Simulation summary

| Formula | Symmetry | Theory | Result |
|---|---|---|---|
| Y$_4$IrPd$_3$ | No. 25 | r²SCAN | Fermi-level density of states g(E$_F$) in the presence of SOC 0.68 per eV per atom |
| HfZr$_2$TiN | No. 123 | r²SCAN | Fermi-level density of states g(E$_F$) in the presence of SOC 0.56 per eV per atom; cohesive energy including spin-orbit coupling 6.11 eV atom⁻¹ |
| CsMgMn2I8 | R-3 | r2SCAN+U+rVV10 | Fermi-level density of states g(E$_F$) in the presence of SOC 0.56 per eV per atom |
| CsTl$_2$MnBr$_8$ | No. 10 | r2SCAN+U+rVV10 | Fermi-level density of states g(E$_F$) in the presence of SOC 0.22 per eV per atom |
| TiIr$_2$Pd | No. 123 | r²SCAN | Fermi-level density of states g(E$_F$) in the presence of SOC 0.49 per eV per atom |
| Hf$_4$Zr$_4$In$_3$ | No. 71 | r²SCAN | Fermi-level density of states g(E$_F$) in the presence of SOC 0.65 per eV per atom |
| Pd9Ag2Sn | P4/mmm | r²SCAN | Fermi-level density of states g(E$_F$) in the presence of SOC 0.83 per eV per atom |
| Hf$_3$CoPd$_2$Zn$_3$ | No. 189 | r²SCAN | Fermi-level density of states g(E$_F$) in the presence of SOC 0.31 per eV per atom |
| Ba$_8$RhIr$_2$ | No. 12 | r2SCAN+rVV10 | Fermi-level density of states g(E$_F$) in the presence of SOC 0.67 per eV per atom |
| SrPdSnSb | No. 63 | r2SCAN+rVV10 | Fermi-level density of states g(E$_F$) in the presence of SOC 0.44 per eV per atom |
| ScHf2Rh4Zn | R-3m | r²SCAN | Fermi-level density of states g(E$_F$) in the presence of SOC 0.59 per eV per atom; cohesive energy including spin-orbit coupling 5.76 eV atom⁻¹ |
| ordered Ta$_{1.5}$Nb$_{0.5}$GaB | No. 156 | r²SCAN | Fermi-level density of states g(E$_F$) in the presence of SOC 0.23 per eV per atom |
| Ca2In7Sn2 | C2/m | r²SCAN | Fermi-level density of states g(E$_F$) in the presence of SOC 0.43 per eV per atom |
| Mg$_5$PtAu$_6$ | No. 71 | r²SCAN | Fermi-level density of states g(E$_F$) in the presence of SOC 0.27 per eV per atom |
| La6NiPt2 | P21/c | r²SCAN | Fermi-level density of states g(E$_F$) in the presence of SOC 0.92 per eV per atom; cohesive energy including spin-orbit coupling 4.86 eV atom⁻¹ |
| Sc3HfBi4 | Cmmm | r2SCAN+rVV10 | Fermi-level density of states g(E$_F$) in the presence of SOC 0.38 per eV per atom |
| Ra$_2$EuMoO$_6$ | No. 225 | r²SCAN | Fermi-level density of states g(E$_F$) in the presence of SOC 0.35 per eV per atom |
| Ni3PtN | Pm-3m | r²SCAN | Fermi-level density of states g(E$_F$) in the presence of SOC 0.96 per eV per atom; cohesive energy including spin-orbit coupling 4.75 eV atom⁻¹ |
| Ti$_2$WSi$_2$ | No. 127 | r²SCAN | Fermi-level density of states g(E$_F$) in the presence of SOC 0.30 per eV per atom; cohesive energy including spin-orbit coupling 5.93 eV atom⁻¹ |
| Hf$_2$O | No. 58 | r²SCAN | Fermi-level density of states g(E$_F$) in the presence of SOC 0.24 per eV per atom; cohesive energy including spin-orbit coupling 6.84 eV atom⁻¹ |
| LaSc5Ir4 | P4/mmm | r²SCAN | Fermi-level density of states g(E$_F$) in the presence of SOC 0.32 per eV per atom; cohesive energy including spin-orbit coupling 5.83 eV atom⁻¹ |
| LiTl2CuSe4 | I-4 | r2SCAN+rVV10 | Fermi-level density of states g(E$_F$) in the presence of SOC 0.00 per eV per atom |
| Sc$_4$Ga$_3$Sn | No. 44 | r²SCAN | Fermi-level density of states g(E$_F$) in the presence of SOC 0.76 per eV per atom |
| Pd4CuBi | C2/m | r²SCAN | Fermi-level density of states g(E$_F$) in the presence of SOC 0.41 per eV per atom |
| K2Pd3PaS6 | Fmmm | r²SCAN | Fermi-level density of states g(E$_F$) in the presence of SOC 0.49 per eV per atom |
| VCoRuIr | No. 47 | r²SCAN | Fermi-level density of states g(E$_F$) in the presence of SOC 0.90 per eV per atom; cohesive energy including spin-orbit coupling 5.69 eV atom⁻¹ |
| Pb$_2$MgFeO$_6$ | No. 146 | r2SCAN+U | Fermi-level density of states g(E$_F$) in the presence of SOC 0.04 per eV per atom |
| Sc$_6$CrBi$_2$ | No. 189 | r²SCAN | Fermi-level density of states g(E$_F$) in the presence of SOC 0.22 per eV per atom |
| TiPt$_3$Al$_2$ | No. 164 | r²SCAN | Fermi-level density of states g(E$_F$) in the presence of SOC 0.51 per eV per atom; cohesive energy including spin-orbit coupling 5.52 eV atom⁻¹ |
| SrAlIrO$_6$ | No. 149 | r²SCAN | Fermi-level density of states g(E$_F$) in the presence of SOC 0.27 per eV per atom |
| Tl3AuO6 | P-1 | r²SCAN | Fermi-level density of states g(E$_F$) in the presence of SOC 0.02 per eV per atom |
| PtCrSe$_4$ | No. 12 | r2SCAN+rVV10 | Fermi-level density of states g(E$_F$) in the presence of SOC 0.35 per eV per atom |